Q: What does r2SCAN give for a neutral In vacancy (site 1 of 3) in In3GaP2Sb2 in Pm (32-atom cell)?
A: The average outward displacement of the defect's nearest neighbors is -0.667 Å and the largest displacement of a host atom is 2.482 Å.

Task: estimate the r2SCAN+SOC result for the (001) facet of Pt4Ta in I4/m (d_slab = 11.7 Å).
Answer: DOS near E_F (about ±0.2 eV) 0.703 states/eV per atom

Q: What does r2SCAN give for Cu_{Ti}^× in CuMoTi in P4/nmm (calculated in a cell of 24 atoms)?
A: The DOS near E_F (about ±0.4 eV) is 0.595 states/eV per atom.

Task: estimate the TPSS result for AuCuRb2I4Br2 in Fmmm (remark: doubtful: it includes the strain energy of another functional's geometry).
Answer: formation enthalpy -0.79 eV per atom

Q: What does HISS give for a (110) film of YAu2In (about 7 Å thick, with Cu for the outermost Au)?
A: The calculated band-gap energy is 0.00 eV.

Task: estimate the HISS result for a thin film exposing the (110) face of BiAu2Sr2 (film thickness ~14 Å, plane indexed on the ordered lattice, Ca replacing the outermost Sr atoms) (remark: doubtful).
Answer: work function Φ 2.98 eV

Task: estimate the r2SCAN result for AlAg4La5 in P4/mmm.
Answer: calculated band-gap energy 0.00 eV

Q: What does PBEsol give for Ga_{Al} in Al2AsSb in I-42d (on 1 of 20 sublattice sites)?
A: The ΔE_sub is 0.15 eV.

Task: estimate the LDA result for a thin film exposing the (110) face of GaZnPdRh (about 8 Å thick, with cadmium in place of the outermost gallium) (remark: doubtful).
Answer: DOS near E_F (about ±0.2 eV) 0.452 states/eV per atom

Q: What does HSEsol give for the (100) facet of Zn3Ca2 in Immm (d_slab = 4.4 Å) (remark: doubtful: it includes the strain energy of another functional's geometry)?
A: The E_surf is 0.87 J/m².

Task: estimate the HSE06 result for C_{N} in V4N2PAs in P-6m2 (on 1 of 8 sublattice sites).
Answer: DOS near E_F (about ±0.4 eV) 0.482 states/eV per atom

Task: estimate the r2SCAN result for PtEr in Pnma.
Answer: net spin moment 1.46 μ_B/atom

Task: estimate the PBE0-1/3 result for GaHg2AgS4 in I-42m.
Answer: calculated band-gap energy 2.39 eV

Q: What does r2SCAN give for Ta2VHf2C5 in Cm?
A: The V/N is 11.2 Å^3/atom.

Q: What does HSE06 give for In substituting for V in α-TeVO4 in P21/c (1 in 8)?
A: The unit-cell edge length a is 5.144 Å, the b lattice parameter is 5.036 Å, the c is 12.65 Å, the ⟨d_NN⟩ (dopant site, 6-fold coordination) is 2.147 Å and the volumetric strain based on volume per atom is 2.288 %.

Q: What does r2SCAN give for Zr_{Nb} (site 1 of 5) in SnZnNb14 in P4/mmm (on 1 of 28 sublattice sites)?
A: The DOS near E_F (about ±0.4 eV) is 1.022 states/eV per atom.

Q: What does r2SCAN give for the (001) surface of Ca2AgN in Cmcm (7.3 Å film)?
A: The E_surf is 0.68 J/m².

Task: estimate the PBEsol result for Mo_{As} in NiNaAsO4 in R-3 (on 1 of 6 sublattice sites).
Answer: total spin moment m_s of the cell 11 Bohr magnetons and maximum atom-resolved spin moment 1.492 Bohr magnetons

Task: estimate the r2SCAN result for Ni2PdIrSi2 in P4mm.
Answer: V/N 12.3 Å^3/atom

Task: estimate the r2SCAN result for the (110) facet of GaZn2Ag in P4/mmm (d_slab = 4.8 Å).
Answer: E_surf 0.51 J/m²

Q: What does PBEsol give for Mo substituting for Cr in CaCrNiAs2 in I-4m2 (1 in 5)?
A: The ΔE_sub is 0.25 eV.

Task: estimate the WC result for the (010) surface of Cd3ZnS2Se2 in Amm2 (15.8 Å film).
Answer: electron affinity (EA) 4.15 eV

Task: estimate the r2SCAN result for the (100) facet of ZnBaO2 in Pna21 (d_slab = 15.8 Å).
Answer: electron affinity (EA) 0.53 eV

Task: estimate the r2SCAN result for Bi5As3Se12 in Pm (remark: doubtful: it relaxed to a cell whose proportions differ from the given one's by over 8%).
Answer: effective mass of electrons 0.32 mₑ